DFT results

clean Mo(110), surface Mo atom (bonded to 10 Mo, and to Co of the adsorbate; level with the adsorbate-free surface's top heavy atom; one of 4 alike) beside the adsorbed product of the step CoCp2 → Co(C5H5)* + C5H5*, coverage 0.89 × 10¹⁴ cm⁻² by RPBE ΔSCF on r2SCAN+rVV10 geometries (remark: its lab check passed, but had no case like this; the product may have lower forms) -> E_B(Mo 3d5/2) (E_F = 0, calibrated to one experimental line) 227.71 eV, XPS chemical shift of Mo 3d5/2 from the substrate component -0.18 eV